DFT results

## orthorhombic Mg₄SSe₃ (Pmm2, #25)
TASK results
remark: doubtful
electron effective mass: 0.33 m_e

## trigonal Zn₂HgPbSe₄ (P3m1, #156)
TASK results
electron effective mass: 0.72 m_e

## Ge2Sn3S2Se8 (P3m1)
r2SCAN+D3(BJ) results
remark: doubtful: the gap is so narrow that the bands may be inverted
electron effective mass: 0.66 m_e

## rhombohedral Sc₂S₂Se (R3̄m, #166)
SCAN+rVV10 results
electron effective mass: 0.85 m_e

## rhombohedral KNbO3 (R3m), -4.5% biaxial strain in the (11-20) plane
r2SCAN results
electron effective mass: 0.47 m_e

## triclinic C₂₈H₂₆Si₂ (P1̄, #2)
PBEsol+D3(BJ) results
electron effective mass: 4.20 m_e

## rhombohedral CH₆BF₄N₃ (R3m, #160)
HSE06+D3 results
electron effective mass: 2.08 m_e

## paraelectric thiourea (CH₄N₂S), under 4 GPa pressure
r2SCAN+D4 results
electron effective mass: 1.24 m_e

## monoclinic AsOF (Cc, #9), under 2 GPa pressure
HSE06+D3 results
electron effective mass: 0.76 m_e

## Cs2AlInC4O12 (P-1)
HSE06 results
remark: doubtful
electron effective mass: 1.03 m_e

## monoclinic Tl₄SrBaSe₄ (P2/m, #10)
N12 results
electron effective mass: 0.45 m_e

## CS2 (P42/mnm), +1.5% biaxial strain in the (001) plane
r2SCAN+D3(BJ) results
remark: doubtful
electron effective mass: 1.47 m_e